- TiP2 (titanium diphosphide) (Pnma), (101)-oriented surface: DFT-r2SCAN electron work function 4.4 eV
- LuTi8O6 (P2/m), (11-3)-oriented surface: DFT-r2SCAN surface energy per unit area 1.5 J/m²
- AlTi4N4 (I4/m): DFT-r2SCAN enthalpy of formation -1.6 eV atom⁻¹
- Zn2PtO4 (P4_122): DFT-HSE06 computed VBM–CBM gap 3.5 eV